Calculated properties

formula	system	theory	remark	rotationally averaged electronic polarisability in the static limit [Å^3]
gaseous MoCl5(NiPr2)	name: pentachloro(diisopropylamido)molybdenum	ωB97M-V without VV10//ωB97X-D3(BJ)	not checked against measurements; spin-contaminated	30.8
gaseous Fe(C2Me2)(CO)4	name: (2-butyne)tetracarbonyliron	ωB97M-V without VV10//ωB97X-D3(BJ)	not checked against measurements	20.2